[r²SCAN+rVV10] α-cristobalite SiO2(101) surface with 4.9 single silanol groups per nm², band of the bend of OH bonded to Hf and Si (mixed with the bend of OH bonded to Si; motion of the slab's own bonds; the higher in wavenumber of 2 such; 2 modes per cell) at the reacting site before the step Hf-O-H* + SiCl4 → Hf-O-SiCl3* + HCl (earlier: HfCl4 binds at O-H and loses Cl as HCl, then H2O replaces the grafted group's Cl with OH, releasing HCl (three times)), A_cell = 1.6 nm² (remark: such values missed their lab check in r2SCAN+rVV10): harmonic wavenumber (intensity-weighted mean) = 1004 cm-1
[r²SCAN+rVV10] Si(001)-(2×1):H surface, band of the antisymmetric B-H stretch of BH2 bonded to Ge and Si (one mode per cell) at the reacting site after the step BH3(g) + H* → BH2* + H2(g) (at a surface Ge atom next to Si), A_cell = 2.4 nm² (remark: the product may have lower forms): harmonic wavenumber = 2661 cm-1, anharmonic wavenumber (Morse estimate) = 2559 cm-1, harmonic wavenumber with D in place of H = 1989 cm-1
[HSE06 at r²SCAN's lattice] beta-Si3N4 (space group No. 176), V_N-Mg_Si associate, charge -1, Cs symmetry, local vibrational mode: the 2nd highest of 2, mostly of atoms other than the defect's Mg (remark: may lie within the host's longitudinal optical band): harmonic wavenumber = 1185 cm-1
[DFT-r2SCAN] monoclinic HfO2 (space group P21/c), P on Hf's site, charge +1, C1 symmetry, local vibrational mode: the highest of 4 (remark: its lab check passed, but had no case like this): harmonic wavenumber = 1028 cm-1